r2SCAN with HSE06 band edges run on rutile magnesium fluoride, Ir incorporated on the Mg sublattice (remark: spin-orbit coupling matters here, and is left out; less sure for a partly filled d or f shell; the host's gap may be too narrow) finished: trap level E_t − E_v (0/+) = 5.63 eV, trap depth E_c − E_t (0/+) = 3.84 eV, trap level E_t − E_v (-/0) = 7.50 eV, trap depth E_c − E_t (-/0) = 1.97 eV, trap level E_t − E_v (2-/-) = 8.59 eV, trap depth E_c − E_t (2-/-) = 0.88 eV
DD-r2SCAN run on 4H-silicon carbide, Ga incorporated on the Si sublattice paired with an interstitial O atom, in its lowest form at each charge (remark: the pair may not be bound; not checked against measurements) finished: trap level E_t − E_v (-/0) = 1.79 eV, pressure dependence of the (0/-1) level above E_V, d(E_T − E_V)/dP = 1 meV/GPa, d(E_C − E_T)/dp, 0/-1 level = 2 meV/GPa
dielectric-dependent range-separated hybrid r2SCAN run on Ni_W + H adatom pair in a suspended 2H-WS2 monolayer (remark: such values missed their lab check) finished: trap level E_t − E_v (2-/-) = 3.01 eV, trap depth E_c − E_t (2-/-) = -0.08 eV, CTL (-1/-2) w.r.t. vacuum = -3.42 eV
G₀W₀@r2SCAN + r2SCAN relaxation energies run on sphalerite (zinc sulfide), interstitial B atom (remark: a lower state may be missing; the host's gap may be too narrow; not converged with the cell's size; not checked against measurements) finished: trap level E_t − E_v (0/+) = 2.46 eV, trap level E_t − E_v (-/0) = 3.16 eV
DD-RSH-CAM run on HfZrO4 (space group P-1), interstitial Ti, an ordered alloy (remark: a lower state may be missing; less sure for a partly filled d or f shell; a charge may not be stable; this method missed its lab check) finished: trap level E_t − E_v (-/0) = 5.66 eV, trap depth E_c − E_t (-/0) = 0.87 eV
r²SCAN run on alpha-Al2O3 (space group R-3c), Ge on Al's site next to Zr on Al's site, in its lowest form at each charge (remark: not checked against measurements) finished: trap level E_t − E_v (-/0) = 5.86 eV, pressure dependence of the (0/-1) level above E_V, d(E_T − E_V)/dP = 23 meV/GPa, d(E_C − E_T)/dp, 0/-1 level = 26 meV/GPa
HSE06 + a hydrogenic model with r2SCAN's band mass run on cubic InAl3P4 (space group P-43m), interstitial Ag atom, an ordered alloy (remark: a lower state may be missing; less sure for a partly filled d or f shell; the host's gap may be too narrow; this method missed its lab check) finished: trap level E_t − E_v (0/+) = 2.32 eV, trap depth E_c − E_t (0/+) = 0.08 eV
HSE06 run on aluminum nitride (AlN), O incorporated on the N sublattice paired with Zr incorporated on the Al sublattice, in its lowest form at each charge (remark: the spin is unsure; not checked against measurements) finished: trap level E_t − E_v (0/+) = 4.43 eV, pressure dependence of the (+1/0) level above E_V, d(E_T − E_V)/dP = 5 meV/GPa, d(E_C − E_T)/dp, +1/0 level = 38 meV/GPa
DD-r2SCAN run on zinc-blende GaAs (space group F-43m), Si on As's site next to a vacancy of Ga, in its lowest form at each charge (remark: the pair may not be bound) finished: trap level E_t − E_v (3-/2-) = 1.09 eV, pressure dependence of the (-2/-3) level above E_V, d(E_T − E_V)/dP = 9 meV/GPa, d(E_C − E_T)/dp, -2/-3 level = 105 meV/GPa
DD-r2SCAN run on gallium nitride (GaN), B incorporated on the Ga sublattice paired with Fe incorporated on the Ga sublattice, net spin 4 μB at charge +1 and 5 μB at charge 0 (remark: may be a broken-symmetry spin state) finished: trap level E_t − E_v (0/+) = 0.57 eV, trap depth E_c − E_t (0/+) = 3.12 eV
r2SCAN+rVV10 with HSE06 band edges run on Al4Sb3As (space group P-43m), interstitial Cu, an ordered alloy (remark: a lower state may be missing; spin-orbit coupling matters here, and is left out; less sure for a partly filled d or f shell) finished: trap level E_t − E_v (0/+) = 1.30 eV, trap depth E_c − E_t (0/+) = 0.13 eV
r2SCAN+rVV10 on r2SCAN geometries run on amorphous Si4O5N2 with one added Ir atom, mean over cells' lowest sites (remark: not checked against measurements; a learned potential made the glass) finished: trap level E_t − E_v (+/2+) = 0.01 eV, trap level E_t − E_v (0/+) = 1.13 eV, trap level E_t − E_v (-/0) = 2.73 eV
DD-r2SCAN run on tetragonal hafnium silicate (HfSiO4) (space group I41/amd), N incorporated on the O sublattice, net spin 0 μB at charge +1 and 1 μB at charge 0 (remark: one charge is never the lowest (negative U); the same atoms are lower as another defect; the spin is unsure) finished: trap level E_t − E_v (0/+) = 1.83 eV, trap depth E_c − E_t (0/+) = 6.76 eV
HISS run on C (space group Fd-3m), Mg on C's site, net spin 2 μB at charge 0 and 1 μB at charge -1 (remark: this method missed its lab check) finished: trap level E_t − E_v (-/0) = 2.38 eV, trap depth E_c − E_t (-/0) = 3.64 eV
rev-vdW-DF2 run on Cu adsorbed on free-standing monolayer 1T-PtSe2 (remark: at one charge the adatom has sunk in, nearly as a split interstitial; such values missed their lab check) finished: trap level E_t − E_v (-/0) = 1.15 eV, trap depth E_c − E_t (-/0) = 0.15 eV, CTL (0/-1) w.r.t. vacuum = -4.71 eV
r²SCAN run on an extra Cr atom in amorphous InGaZnO4, mean over cells' lowest sites (remark: not checked against measurements; a learned potential made the glass) finished: trap level E_t − E_v (3+/4+) = 0.27 eV
r2SCAN+rVV10 with HSE06 band edges run on galena (lead sulfide), interstitial Ru atom (remark: a lower state may be missing; spin-orbit coupling matters here, and is left out; less sure for a partly filled d or f shell; this method missed its lab check) finished: trap level E_t − E_v (0/2+) = 0.39 eV, trap depth E_c − E_t (0/2+) = 0.41 eV
HSE06 run on tetragonal SrTiO3 (space group I4/mcm), vacancy of Ti, net spin 0 μB at charge 0 and 1 μB at charge -1, in a metastable form at charge 0 (remark: a lower electronic state was found; one charge is never the lowest (negative U); one charge would lose its carrier to a band; depends on the cell's size; the host itself traps this carrier about as well; may include a distortion of the host itself) finished: trap level E_t − E_v (-/0) = -0.02 eV, trap depth E_c − E_t (-/0) = 3.38 eV
HSE06 run on monoclinic zirconia (space group P21/c), Nb incorporated on the Zr sublattice paired with Si incorporated on the Zr sublattice, in its lowest form at each charge (remark: its two charges lie on unlike sites or axes; not checked against measurements) finished: trap level E_t − E_v (0/+) = 4.09 eV, pressure dependence of the (+1/0) level above E_V, d(E_T − E_V)/dP = 23 meV/GPa, d(E_C − E_T)/dp, +1/0 level = -26 meV/GPa
r²SCAN run on amorphous GeSe with one added Co atom, mean over cells' lowest sites (remark: not checked against measurements; a learned potential made the glass; charge or spin leaves the guest in some cells) finished: trap level E_t − E_v (+/2+) = 0.19 eV
HSE06 run on CdI2-type hafnium disulfide, Bi incorporated on the S sublattice (remark: not converged with the cell's size; spin-orbit coupling matters here, and is left out; a charge may not be stable; an unsure finite-size correction; not checked against measurements) finished: trap level E_t − E_v (4+/5+) = 0.27 eV, trap depth E_c − E_t (4+/5+) = 1.60 eV
HISS run on alpha-quartz SiO2 (space group P3221), S on O's site next to Zr on Si's site, net spin 1 μB at charge -1 and 0 μB at charge -2 (remark: it has rearranged away from the named sites; this method missed its lab check) finished: trap level E_t − E_v (2-/-) = 8.07 eV, trap depth E_c − E_t (2-/-) = 0.90 eV
r2SCAN with HSE06 band edges run on cubic GaAl3P4 (space group P-43m), Si incorporated on the P sublattice, an ordered alloy (remark: this method missed its lab check) finished: trap level E_t − E_v (0/+) = 0.25 eV, trap depth E_c − E_t (0/+) = 2.05 eV, trap level E_t − E_v (-/0) = 0.74 eV, trap depth E_c − E_t (-/0) = 1.57 eV
DD-RSH-CAM run on ordered inverse spinel zinc orthostannate (space group P4122), La incorporated on the Sn sublattice (remark: less sure for a partly filled d or f shell; a charge may not be stable; the carriers may be the host's own; the host's gap may be too wide; this method missed its lab check) finished: trap level E_t − E_v (0/+) = 1.80 eV, trap depth E_c − E_t (0/+) = 2.98 eV